EAM (force field) predicts that the (10-10) surface of WCu5 (P6322) (11.7 Å film) has a surface formation energy of 2.05 J m⁻².
r2SCAN+D3(BJ) gives the (110) surface of BSb (F-43m) (5.5 Å film) a surface formation energy of 1.52 J m⁻².
PET-OMat-S (machine-learned potential) gives the orthorhombic Cs₂ZrPAs(010) surface (Immm, #71) (film thickness 10.7 Å) a surface formation energy of 0.25 J m⁻².
MS2 predicts that the indium nitride(112̄0) surface (film thickness 7.1 Å) (remark: doubtful: it includes the strain energy of another functional's geometry) has a surface formation energy of 1.41 J m⁻².
optB86b-vdW predicts that the tetragonal Co₂HfSi₂(100) surface (I4/mmm, #139) (film thickness 3.7 Å) (remark: doubtful: it includes the strain energy of another functional's geometry) has a surface formation energy of 2.61 J m⁻².
DFT (PBE) gives the monoclinic ordered Hf₀.₅Zr₀.₅O₂(010) surface (Pc, #7) (film thickness 10.1 Å) a surface formation energy of 1.66 J m⁻².
DFT (PBEsol) predicts that the rhombohedral B₂NP(112̄0) surface (R3m, #160) (film thickness 7.3 Å) (remark: doubtful: it includes the strain energy of another functional's geometry) has a surface formation energy of 0.76 J m⁻².
DFT (r2SCAN) predicts that the hexagonal sodium phosphide(0001) surface (film thickness 4.4 Å) (remark: doubtful: it includes the strain energy of another functional's geometry) has a surface formation energy of 0.38 J m⁻².
WC gives the (010) surface of TiMo (Cmmm) (6.9 Å film) (remark: doubtful: it includes the strain energy of another functional's geometry) a surface formation energy of 2.40 J m⁻².
optB88-vdW predicts that the (111) surface of γ′-Ni3Al (Pm-3m) (8.1 Å film) (remark: doubtful: it includes the strain energy of another functional's geometry) has a surface formation energy of 2.22 J m⁻².
PBE+D3 gives the (11-20) surface of CaCd2As2 (P-3m1) (6.7 Å film) (remark: doubtful: it includes the strain energy of another functional's geometry) a surface formation energy of 0.88 J m⁻².
DFT (PBEsol) predicts that the (100) surface of GaAl (Aem2) (9.1 Å film) (remark: doubtful: it includes the strain energy of another functional's geometry) has a surface formation energy of 0.75 J m⁻².
Measurements on GaAs (zinc-blende, F-43m) find a surface energy of 0.86 J/m² ((110) face). DFT (PBE) gives the wurtzite gallium arsenide(112̄0) surface (film thickness 4.1 Å) a surface formation energy of 0.41 J m⁻².
PET-MAD-S 1.6 (machine-learned potential) gives the trigonal Zn₃SeTe₂(112̄0) surface (P3m1, #156) (film thickness 4.2 Å) a surface formation energy of 0.29 J m⁻².
SevenNet-l3i5 (machine-learned potential) gives the hexagonal nickel(II) telluride(112̄0) surface (film thickness 6.0 Å) a surface formation energy of 0.45 J m⁻².
revPBE predicts that the (001) surface of AgFeAs (P4/nmm) (6.1 Å film) (remark: doubtful: it includes the strain energy of another functional's geometry) has a surface formation energy of 0.55 J m⁻².
DFT (PBEsol) gives the tetragonal GaAl₂P₃(100) surface (I4̄m2, #119) (film thickness 7.7 Å) a surface formation energy of 0.95 J m⁻².
PBE+D3 gives the orthorhombic In₂GaPAs₂(010) surface (Imm2, #44) (film thickness 6.2 Å) (remark: doubtful: it includes the strain energy of another functional's geometry) a surface formation energy of 0.77 J m⁻².
PET-OMat-S (machine-learned potential) predicts that the (11-20) surface of ZrNbN2 (P-6m2) (6.1 Å film) has a surface formation energy of 2.10 J m⁻².
DFT (PBEsol) predicts that the (10-10) surface of IrCuAl2 (P63mc) (10.8 Å film) has a surface formation energy of 2.17 J m⁻².
PET-MAD-S 1.6 (machine-learned potential) predicts that the tetragonal HfZrCu(100) surface (I4mm, #107) (film thickness 7.9 Å) has a surface formation energy of 2.12 J m⁻².
DFT (r2SCAN) gives the indium antimonide(110) surface (film thickness 4.7 Å) (remark: doubtful: it includes the strain energy of another functional's geometry) a surface formation energy of 0.37 J m⁻².
DFT (PBE) predicts that the (11-20) surface of TaInS2 (P-6m2) (9.8 Å film) (remark: doubtful: it includes the strain energy of another functional's geometry) has a surface formation energy of 1.08 J m⁻².
PET-OMat-S (machine-learned potential) gives the trigonal Li₃LaBi₂(101̄0) surface (P3̄m1, #164) (film thickness 16.2 Å) a surface formation energy of 0.73 J m⁻².